Simulation summary

Task: estimate the r²SCAN result for ZnCo₂Ti₈C₈ (space group I4/mmm).
Answer: magnetization M 0.0 μB per atom

Q: What does r²SCAN give for IrFe₃O₆ (space group R-3)?
A: The magnetization M is 0.0 μB per atom.

Q: What does r2SCAN+rVV10 give for Cr₂InBS₆ (space group P2₁/m)?
A: The magnetization M is 0.6 μB per atom.

Q: What does r²SCAN give for MnBaSbSe₄ (space group Pnma)?
A: The magnetization M is 0.6 μB per atom.

Task: estimate the r²SCAN result for LuIrO4 (space group P21/c).
Answer: magnetization M 0.0 μB per atom

Q: What does r²SCAN give for Ag2ZnO4 (space group Fd-3m)?
A: The magnetization M is 0.6 μB per atom.

Q: What does GGA-PBEsol give for Be₂As₂O₇ (space group Cmmm)?
A: The magnetization M is 0.0 μB per atom.

Task: estimate the r2SCAN+U result for Ti₈BaO₁₆ (space group C2/c).
Answer: magnetization M 0.0 μB per atom

Task: estimate the r2SCAN+rVV10 result for ZrSnW2N6 (space group C2/c).
Answer: magnetization M 0.0 μB per atom

Task: estimate the r²SCAN result for AuBiO₂ (space group C2/m).
Answer: magnetization M 0.0 μB per atom

Q: What does r2SCAN+rVV10 give for MgB₂C₂ (space group Cmce)?
A: The magnetization M is 0.0 μB per atom.

Q: What does r2SCAN+rVV10 give for RhFeLa₂Te₆ (space group C2/m)?
A: The magnetization M is 0.0 μB per atom.